Simulation summary

## monoclinic BaSr5In2Ga2Sn4 in C2
MS0 results
remark: doubtful: it includes the strain energy of another functional's geometry
energy of mixing from Ba3InGaSn2 and Sr3InGaSn2 in the Imm2 structure: 5.943 meV/atom